compound  symmetry  system  method  result
zirconium nitride ZrN  Fm-3m, cubic  [111] tensile test under a steady hydrostatic tensile preload of 2 GPa, otherwise free to deform, stress and strain zeroed after preloading  r2SCAN meta-GGA  strain enthalpy (at 1% tensile strain) 1.2 meV/atom; strain enthalpy (at 2.5% tensile strain) 7.6 meV/atom; strain enthalpy (at 5% tensile strain) 30.0 meV/atom; strain enthalpy (at 7.5% tensile strain) 66.8 meV/atom; strain enthalpy (at 10% tensile strain) 117.6 meV/atom; strain enthalpy (at 12.5% tensile strain) 181.6 meV/atom
PtAl2 intermetallic  Fm-3m, cubic  fluorite-type structure, at 4 GPa hydrostatic pressure, shear on (001) along [110] with other stresses relaxed, stress and strain relative to the pressurized state  r2SCAN meta-GGA  strain enthalpy (at 1.4% shear strain) 0.5 meV/atom; strain enthalpy (at 3.5% shear strain) 3.2 meV/atom; strain enthalpy (at 7% shear strain) 12.5 meV/atom